When FePtMn3Ni3 (Pm) is calculated with GGA-PBEsol, the energy of formation is 0.0 eV/atom. When CaMg6Y2 (P6/mmm) is calculated with TM (remark: doubtful: it includes the strain energy of another functional's geometry), the energy of formation is -0.1 eV/atom. When a neutral Se-on-Pt antisite defect (site 1 of 5) in Pt5SSe8Te (#156) (45-atom simulation cell, with respect to the elemental phases) is calculated with PET-MAD-S 1.6 (machine-learned potential) (remark: doubtful: it includes the strain energy of another functional's geometry), the defect formation energy is 2.3 eV. When a (11-20)-oriented film of V2IrC (around 7 Å in thickness, indices relative to the ordered structure's axes, outermost Ir exchanged for Ru) is calculated with GGA-PBEsol, the density of states within about 0.2 eV of the Fermi level is 0.855 states/eV per atom. When the (010) surface of Au8Ag3Al2 (Cmmm) (7.5 Å film) is calculated with HSE (remark: doubtful: the k-mesh, or the interpolation on it, may be too coarse), the work function is 4.2 eV. When the (11-20) surface of SnZrBr6 (R-3) (6.8 Å film) is calculated with r²SCAN, the electron affinity is 4.0 eV. When Nb4AlGeC2 (#187) is calculated with PET-MAD-S 1.6 (machine-learned potential), the elastic constant C44 is 156.6 GPa and the Poisson's ratio (Hill average) is 0.257. We ran GGA-PBEsol on the BaPt2InSn(010) surface (#11) (4.7 Å slab) and found that its surface energy is 0.8 J/m2. When Y5ScN6 (C2/m) is calculated with HSE, the calculated widest gap near the Fermi level is 1.051 eV and the calculated gap between filled and empty levels is 1.051 eV. We ran HISS on the (100) surface of CdZnSSe (Pmn21) (8.1 Å film) and found that its electron affinity is 3.6 eV. When a free-standing 2D crystal of InGa2Te3 (#12) (2 ML) is calculated with LDA, the electron affinity is 4.1 eV. When the NaSnF2Br(010) surface (#11) (4.0 Å slab) is calculated with r²SCAN, the electron affinity is 1.7 eV.